DFT results

r2SCAN+rVV10 predicts that BaBi2CuS4 (Cmcm) has an unscreened Drude plasma energy of 2.36 eV, a minimum unscreened plasma energy over polarizations of 0.37 eV, a lowest plasmon excitation energy of 1.23 eV, an interband absorption onset energy of 0.46 eV, a width of the transparency window above the plasmon of 0.04 eV and a solar-weighted absorptance of an optically thick sample of 61 %.